Computed values

We ran r²SCAN on monoclinic TiSnO$_{4}$ (space group Pm, No. 6) and found that its mass density is 5.61 g/cc, its E$_{hull}$ (compound itself excluded from the hull) is 34 meV atom⁻¹ and its cohesive energy is 5.78 eV per atom.
We ran PBEsol on tetragonal Sc$_{2}$Rh$_{4}$PbBi (space group P4/mmm, No. 123) and found that its mass density is 11.30 g/cc and its electronic DOS g(E$_{F}$) is 0.40 per eV per atom.